Computed values

At the r2SCAN+rVV10 level, Fm-3m Au(111) on Fm-3m SrS(100) shows a shortest film–substrate distance of 2.69 Å and an interface dipole of 2.00 eV.